Calculated properties

## LaYV2O8 (I-4m2)
PBEsol+U results
remark: doubtful: it includes the strain energy of another functional's geometry
E_mix (ref. LaVO4 and YVO4, both I41/amd): 17.46 meV per atom